First-principles data

formula, space group, functional, remark, ΔH_mix relative to AuCu (P4/mmm) and AuAg (P4/mmm) [meV per atom]
monoclinic Ag1 Au3 Cu2, C2/m, PET-MAD-S 1.6 (machine-learned potential), doubtful: the cell and its end members may not have kept one structure, 35.01